| Formula | Space group | Case | Functional | Remark | Lowest optical phonon at the zone centre (negative if imaginary) [cm⁻¹] |
|---|---|---|---|---|---|
| niobium phosphide | I41md | +1% biaxial strain in the (001) plane, other dimensions held | PBEsol | - | 176.6 |
| Sb2Te3 | - | sheet | LDA | - | 48.96 |
| Sc3In3GaN7 | R3m | - | PET-OMAD-S (machine-learned potential) | - | 65.77 |
| WRh | P4/mmm | - | RPBE | - | 135.2 |
| ordered CuIn0.5Ga0.5O2 | P-3m1 | +1.2% biaxial strain in the (0001) plane | PBE | - | 45.94 |
| barium stannate | Pm-3m | on the lattice of SrSnO3 | PW91 | - | 136.8 |
| ordered Mg0.4Hg0.6S0.8Se0.2 | R3m | - | SevenNet-0 (machine-learned potential) | - | 20.29 |
| ordered Sn0.5Ge0.25Si0.25 | P-4m2 | - | PBEsol | - | 58.76 |
| CoPd | P-6m2 | -1.5% uniaxial strain along [0001] | EAM (force field) | - | 124.0 |
| TiCuAl2 | R3m | - | PET-OMat-S (machine-learned potential) | - | 86.54 |
| wurtzite silicon carbide | - | - | PET-OMat-S (machine-learned potential) | - | 256.3 |
| antiperovskite Ca3PbO | Pm-3m | at 1 GPa | PBEsol | - | 93.69 |
| YSc4GaN6 | Cm | - | PET-OMat-S (machine-learned potential) | - | -103.6 |
| beta-platinum dioxide | Pnnm | -2.4% biaxial strain in the (001) plane | PET-OMat-S (machine-learned potential) | - | 178.0 |
| wurtzite AlP | P63mc | +1% uniaxial strain along [1-100] | GFN1-xTB (tight binding) | - | 93.64 |
| ordered CdS0.125Se0.375Te0.5 | C2/m | - | PET-MAD-S 1.6 (machine-learned potential) | - | 15.45 |
| NaNdO2 | I41/amd | on the lattice of NaGdO2 | PBE | - | 69.14 |
| Fe3PtCo | P4mm | - | MACE-MPA-0 (machine-learned potential) | - | 59.19 |
| NaLiHgTe2 | P-4m2 | - | PET-OMAD-S (machine-learned potential) | - | 34.64 |
| ordered In0.5Ga0.5P0.5As0.5 | P3m1 | - | PBEsol | - | 49.61 |
| SrAg2Si2 | I4/mmm | +1% biaxial strain in the (001) plane | PBEsol | - | 84.70 |
| Ca3In2 | P4/mbm | - | SevenNet-l3i5 (machine-learned potential) | - | 52.41 |
| SrNbO2Se | P4/mmm | - | MACE-MPA-0 (machine-learned potential) | - | -120.2 |
| cubic perovskite cesium lead fluoride | - | +2% biaxial strain in the (001) plane | PBE | doubtful | -58.15 |